First-principles data

* 2H-tungsten diselenide, C in an interstitial position (C$_{i}$): HSE06 distance from the C atom to its nearest neighbour, Se (charge 0) 1.82 Å, distance from the C atom to its nearest neighbour, Se (charge -1) 1.83 Å, distance from the C atom to its nearest neighbour, Se (charge -2) 1.86 Å
* monoclinic arsenic triselenide, C at the As position (C$_{As}$), 4e site, 3-fold Se coordination, ⟨d⟩ = 2.42 Å: DD-RSH-CAM distance from the C atom to its nearest neighbour, Se (charge +1) 1.84 Å, displacement of the C atom from the lattice site (charge +1) 0.93 Å, distance from the C atom to its nearest neighbour, Se (charge 0) 1.87 Å, displacement of the C atom from the lattice site (charge 0) 0.95 Å, distance from the C atom to its nearest neighbour, Se (charge -1) 1.82 Å, displacement of the C atom from the lattice site (charge -1) 1.07 Å
* zinc selenide, C in an interstitial position (C$_{i}$): DD-RSH-CAM distance from the C atom to its nearest neighbour, Se (charge +3) 1.89 Å, distance from the C atom to its nearest neighbour, Se (charge +2) 1.84 Å, distance from the C atom to its nearest neighbour, Se (charge +1) 1.73 Å, distance from the C atom to its nearest neighbour, Se (charge 0) 1.80 Å, distance from the C atom to its nearest neighbour, Se (charge -1) 1.89 Å, distance from the C atom to its nearest neighbour, Se (charge -2) 1.93 Å